crystal & symmetry & theory & result \\
\hline
Sc$_{2}$TiGaN & P4/mmm & r2SCAN & elastic stiffness C11 253 GPa; elastic stiffness C12 37.7 GPa; elastic stiffness C13 71.2 GPa; elastic stiffness C33 298 GPa; elastic stiffness C44 83.2 GPa; elastic stiffness C66 79.3 GPa \\
Ag3OF & C2/m & r2SCAN & CIE L* 58; colour parameter a* 2; CIELAB yellow-blue coordinate b* -2; C* value in CIELAB color space 2 \\
Rb2CoPd2S4 & Fmmm & r²SCAN+rVV10 shifted to the HSE06 gap & n$_{∞}$ 2.50; ε$_{inf}$ 6.24; refractive index at a wavelength of 589 nm 2.91; static electronic birefringence 0.204; birefringence at 589 nm 0.343; absorption threshold for vertical transitions at α = 1 μm⁻¹ 2.09 eV \\
Sr$_{2}$Pd$_{3}$InGa$_{4}$ & P$\bar{4}$m2 & r2SCAN & number of electrons in occupied 4d states per Pd atom 9.3; Pd 4d-band center vs. E$_{F}$ (occupied states) -3.25 eV; number of electrons in occupied 5s states per In atom 1.0; In 5s-band center vs. E$_{F}$ (occupied states) -6.13 eV; number of electrons in occupied 5p states per In atom 2.3; In 5p-band center vs. E$_{F}$ (occupied states) -3.31 eV \\